Simulation summary

When the initial uptake of tricarbonyl(trimethylenemethane)ruthenium after the inhibitor butylphosphonic acid (100 Pa; a full layer wherever it stays) on bare Ru(0001) versus AlN(0001), with NH2 on three in four of the top Al atoms and NH3 on the rest (precursor at 10 Pa) is calculated with transition-state theory on rev-vdW-DF2//r2SCAN+rVV10 (no better than guessing on published processes) (remark: this method missed its lab check on sticking probabilities; first steps on ideal surfaces, not a film's selectivity; this approach missed its lab check on selectivity; uptake on AlN may be too low; uptake on Ru(0001) is rough), the log10[uptake rate on Ru(0001) / uptake rate on AlN] at 150 °C is -50.8 and the log10[uptake rate on Ru(0001) / uptake rate on AlN] at 250 °C is -41.3.